## a-InGaO (In:Ga = 1:5), O atom (bonded to 3 Ga; 2.95 Å from the defect) at an O vacancy (charge +2; the missing O was bonded to 1 In and 2 Ga; nearest metals Ga at 2.4 Å, Ga at 2.6 Å, In at 2.6 Å, In at 3.0 Å and Ga at 3.1 Å)
LAK on r2SCAN geometries results
remark: such values missed their lab check; a learned potential made the glass; includes a lasting rearrangement of the glass
quadrupole coupling C_Q of ¹⁷O: 5.74 MHz

## Ga on As's site near the interface of Al2O3 on cation-terminated In0.5Ga0.5As(001), 2.6 Å into the In0.5Ga0.5As from interface 1, the upper cation-terminated (001) face of In0.5Ga0.5As against Al2O3, at a site bonded to 2 Ga + 2 In
TASK results
remark: one site in one model; shallow levels aren't counted; includes a wider rearrangement of the stack; its depth differs with its charge
stable charge with the Fermi level at the VBM of In0.5Ga0.5As: 2 e
stable charge with the Fermi level at the CBM of In0.5Ga0.5As: 0.00 e

## a-InGaO (In:Ga = 1:1), O atom (bonded to 3 In and 1 Ga; 2.46 Å from the defect) at an O vacancy holding one H (charge -1; as H on metal; the missing O was bonded to 1 In and 2 Ga; nearest metals Ga at 1.6 Å, Ga at 1.6 Å, In at 2.3 Å, In at 3.4 Å and Ga at 3.6 Å)
LAK on r2SCAN geometries results
remark: such values missed their lab check; a learned potential made the glass; metals trap two of the electrons, and in HSE06 such forms are almost never as stable as charge +1
quadrupole coupling C_Q of ¹⁷O: -2.86 MHz

## amorphous mixed oxide of indium, gallium and zinc in the atomic proportions 1:4:1, Ga atom (bonded to 4 O; 3.24 Å from the defect) at an O vacancy holding one H (charge -1; as H on metal; the missing O was bonded to 3 Ga; nearest metals Ga at 1.6 Å, Ga at 1.7 Å, Ga at 2.1 Å, Ga at 3.4 Å and Ga at 3.5 Å)
r2SCAN results
remark: not checked against measurements; a learned potential made the glass; metals trap two of the electrons, and in HSE06 such forms are almost never as stable as charge +1; without the cell's charged background, about 0.2 eV higher per unit of positive charge; with the core hole its sign may differ
initial-state Ga 1s binding-energy shift (relative to its element's mean in the defect-free film): 0.18 eV
initial-state Ga 1s binding-energy shift (relative to the same atom without the defect): 0.08 eV

## borophosphosilicate glass (BPSG) with 3 B and 2 P atoms per 14 Si atoms (Si28B6P4O75 cell), reaction Si-O + HBr → Si-Br + H-O of one molecule with one Si-O bond, at one 1.62 Å bond picked for a low transition state, with the attacked Si bonded to 4 O, and the leaving O to 1 B and 1 Si at an angle of 123° to the bond
r2SCAN+rVV10 results
remark: the glass is a bond-switching model; other bonds change too
zero-point correction to the reaction energy (from the free gas and the empty glass): 0.17 eV

## β-gallium oxide in C2/m, V_O-Li_Ga associate, on the Ga site with 4 O neighbours at a mean 1.84 Å and the O site with 3 Ga neighbours at a mean 1.91 Å, net spin 2 μB at charge +2 and 1 μB at charge +1
DD-r2SCAN results
transition level above valence band (+2/+1): 1.42 eV
transition level below conduction band (+2/+1): 4.12 eV

## otherwise hydrogen-terminated Si(110) surface, band of the Si-Cl stretch of Cl bonded to Si (2 modes per cell) at the reacting site after the step SiH2Cl2(g) → SiH2Cl* + Cl* (at two bonded surface atoms (bare Si and bare Ge)), 1.3 nm² cell
rev-vdW-DF2 results
remark: the product may have lower forms
harmonic wavenumber (intensity-weighted mean): 506 cm-1

## fluorinated bixbyite In2O3(111), with 3.4 bridging F per nm², Cl atom (bonded to 2 In of the surface) of reacted SiMe3Cl (split into C3H9FSi (with F from the slab, with no bond to the surface) and Cl (on In)), coverage 0.56 per nm²
PBEsol ΔSCF on r2SCAN+rVV10 geometries results
remark: not checked against measurements; other products may be lower
core-level Cl 2p3/2 binding-energy shift (relative to Cl bonded to Si in gaseous SiMe3Cl): -1.24 eV